First-principles data

slab model of the tetragonal ZrO2 (110) surface (P42/nmc, free-standing, 4 cation layers), 3.6 × 3.6 × 5.2 Å cell setting, bare surfaces, lateral lattice parameters relaxed under symmetry constraints, areas from the unrelaxed slab / HSE06 on r2SCAN+rVV10 geometries (remark: not checked against measurements) / total energy of the corresponding bulk phase relative to the bulk m-phase (P21/c): 95.3 meV per cation
a free-standing (011) film of 8 cation layers cut from polar orthorhombic (Pca21) HfO2, polar axis c, with 3 H2O taken up on each face per 37 Å² cell / r2SCAN+rVV10 (remark: not checked against measurements) / total energy of the corresponding bulk phase relative to the bulk m-phase (P21/c): 44.8 meV per cation
slab model of the tetragonal Hf0.5Zr0.5O2 (110) surface (P42/nmc, free-standing, 2 cation layers), indexed on a 3.6 × 3.6 × 5.2 Å cell, Hf and Zr in alternate planes, in-plane lattice relaxed, with areas as cut, bare, held to its symmetry / PBEsol on r2SCAN+rVV10 geometries (remark: not checked against measurements) / total energy of the corresponding bulk phase relative to the bulk m-phase (P21/c): 106.6 meV per cation